Task: estimate the HSE06 hybrid DFT result for oxygen-site nitrogen neighboring a zinc-site vacancy (NO–VZn) in monoclinic indium gallium zinc oxide InGaZnO4 (P2/m, monoclinic) (Ga and Zn ordered in rows, charge -2, spin 1/2, on the O site with 2 Ga and 2 Zn at a mean 2.03 Å, about Cs symmetry, nucleus: Ga with 4 O at 1.89 to 2.05 Å and 1 N at 1.90 Å, 1.9 Å from the atom with the most spin, mean of 2 alike).
Answer: quadrupole coupling eQVzz/h of ⁶⁹Ga -20.7 MHz, field-gradient asymmetry η 0.13, net spin on the atom (in its Voronoi cell) -0.006 electrons, net s spin on the atom (in its PAW sphere) -0.008 electrons, net p spin on the atom (in its PAW sphere) -0.009 electrons and net d spin on the atom (in its PAW sphere) 0.005 electrons

Task: estimate the transition-state theory on HSE06-D3(BJ)//r²SCAN+rVV10 result for the reaction [C4H9O3P]H* + Hf(MeCp)2Me(OMe) → [C4H9O3P]Hf(MeCp)2(OMe)* + CH4 (Hf(MeCp)2Me(OMe) = methoxo(methyl)bis(methylcyclopentadienyl)hafnium) at a full inhibitor layer of butylphosphonic acid (bound by BuPO3H2 + OH* → PC4H10O3* + H2O; 3.4 per nm²) on a-SiO2 (4.1 OH/nm²) (1.45 nm² cell, gas at 10 Pa) (remark: not checked against measurements; a spectator ligand has slipped on or left its metal; one patch of a glass that a learned potential made; the separated products may be too high; the slab has a lower form; with estimated vibrations).
Answer: Arrhenius activation energy of desorption of the gaseous product (250 °C) 0.81 eV and log10 of the rate constant of desorption of the gaseous product in s⁻¹ (250 °C) 6.8